DFT results

## Y2Ag2MgGa2 [C2/m]
r2SCAN results
average distance between Ga and its 5 nearest neighbours: 2.692 Å
average distance between Mg and its 5 nearest neighbours: 2.853 Å